Task: estimate the LAK with a full core hole on r²SCAN geometries result for an O atom (neighbours Zn at 1.86 Å (which has 3 O), In at 2.04 Å (5 O), In at 2.10 Å (5 O); 3.3 Å from the defect) at an O vacancy (charge +2; the missing O was bonded to 2 In and 1 Ga; nearest metals In at 2.3 Å, Ga at 2.9 Å, In at 3.0 Å, Ga at 3.7 Å and Ga at 3.8 Å) in amorphous InGaZnO4 (remark: such values missed their lab check; a learned potential made the glass).
Answer: chemical shift of the O K absorption edge onset vs. the same atom with the defect absent 0.01 eV and centre-of-gravity shift of the O K-edge absorption spectrum with respect to the same atom in the defect-free cell -0.08 eV